- tetragonal FeF₂(110) on top of tetragonal Na₂HgO₂(001): r2SCAN+rVV10 work of separation 0.810 J/m², shortest distance across 2.00 Å, interface dipole 2.89 eV
- P4/mmm TiAl(110) on F-43m GaAs(110), fit 2: r2SCAN+rVV10 with HSE06 band edges (remark: this method failed a lab check: a barrier's change between two metals on one substrate) electron barrier 0.696 eV, hole barrier 0.609 eV
- CaI₂ [P3̄m1, #164]: DD-r2SCANH with spin-orbit coupling computed band gap 5.42 eV [experiment: band gap 6.0 eV]
- P21/m HfTe3(10-1) on F-43m SiC(110), fit 2: r2SCAN+rVV10 with HSE06 band edges (remark: this method failed a lab check: a barrier's change between two metals on one substrate) electron barrier 0.534 eV, hole barrier 1.69 eV
- cubic PrN(100) on top of hexagonal AlN(101̄0), lattice match 2: r2SCAN+rVV10 with HSE06 band edges (remark: 4f levels left out) valence offset (film less substrate) 1.89 eV, conduction offset (film less substrate) -3.34 eV
- Co₃Nb on an a-ZrO₂ substrate: r²SCAN (remark: a learned potential made the glass) work function of the parted electrode 4.13 eV, unrelaxed work of separation 2.74 J/m²
- Y(0001)/1L WSe₂ junction: r2SCAN+rVV10 unrelaxed work of separation 1.92 J/m², spacing 2.42 Å, work function of the contact 3.34 eV, change of vacuum level on adding the sheet 1.08 eV
- rhombohedral CaCO₃(0001) on top of orthorhombic Ca₂Si(100): r2SCAN+rVV10 with HSE06 band edges valence offset (film less substrate) -5.35 eV, conduction offset (film less substrate) 1.11 eV
- hexagonal ZrB₂(101̄1) on top of cubic Th₃P₄(110): r2SCAN+rVV10 (remark: this method failed a lab check: work of separation) work of separation 2.38 J/m²
- In₀.₆₂₅Ga₀.₃₇₅As₀.₉₃₇₅Sb₀.₀₆₂₅–InGaAs (In content 62.5%) heterointerface, coherently strained to (110)-oriented InP: HSE06 + spin-orbit coupling electron barrier from the first layer into the second -0.0170 eV, hole barrier from the first layer into the second 0.107 eV, computed first layer's gap 0.463 eV, computed second layer's gap 0.553 eV
- R-3m Sb(0001) on P63/mmc LiNbO2(0001): r2SCAN+rVV10 shortest distance across 2.72 Å, interface dipole 2.86 eV
- cubic CdS(111)A on top of monoclinic Bi₂Se₃O₁₀(100): r2SCAN+rVV10 with HSE06 band edges valence offset (film less substrate) 1.30 eV, conduction offset (film less substrate) -1.28 eV